## Au (Fm-3m), 1/2⟨110⟩ 60° dislocation, Burgers vector 1/2⟨110⟩, line along ⟨110⟩, glide plane (111), dipole array with cores 22 Å apart
DFT-PBEsol results
remark: not checked against measurements; the shear moduli aren't converged; includes a splitting whose width the cell sets
core energy (core radius b): 0.062 eV/Å